Computed values

PBE predicts that YSc3Al2N6 in Cm (-0.5% uniaxial strain along [001]) has an energy relative to the unstrained cell of 0.198 meV/atom, a uniaxial stress, positive in tension of -1.006 GPa and a hole mass (harmonic mean over directions) of 0.496 m_e.
PBE predicts that Na2NbO6Ta in R3, no. 146 ((0001) biaxial strain, ε = -2%) has a volume of 12.9 Å³/atom.
r2SCAN predicts that NaSc2FeO6 in R-3 has a theoretical band gap of 1.35 eV.
SevenNet-l3i5 (machine-learned potential) gives CdSnSb2 in R3m (-4.5% biaxial strain in the (0001) plane) a volume of 34.9 Å³/atom.
AM05 gives GeIr3Si2Ti3 in P-62m, no. 189 a volume of 14.5 Å³/atom.
PBEsol gives a sheet of BiSc3SeTe5 (remark: doubtful) an ionization potential of 4.95 eV.
PBEsol gives ordered Zr0.25Hf0.75O2 in Cm, no. 8 a formation energy of -3.62 eV/atom.
PBEsol gives delafossite AgLuO2 a theoretical band gap of 2.16 eV.
PBE+U gives Eu2ZnGe2O7 in P-421m a largest spin moment on one atom of 6.740 μB.
LDA gives CdP2S6Sn in R-3, no. 148 (R-3-type order, 0% pairs of dissimilar atoms) (remark: doubtful: it includes the strain energy of another functional's geometry) an energy relative to the R3 order of 8.061 meV/atom.
vdW-DF-C09 predicts that Mg2Ni in I4/mcm, no. 140 (remark: doubtful) has a density of states within about 0.2 eV of the Fermi level of 0.336 states/eV per atom.
PBEsol gives AlAs2In2Sb in P3m1, no. 156 ((0001) biaxial strain, ε = -1.6%) a lattice constant a of 4.242 Å, a lattice constant c of 10.69 Å, a density of 5.265 g/cm³, a mean distance to the nearest neighbour of 2.571 Å, a shortest distance from As to its first shell of neighbours of 2.454 Å and a longest distance from As to its first shell of neighbours of 2.630 Å.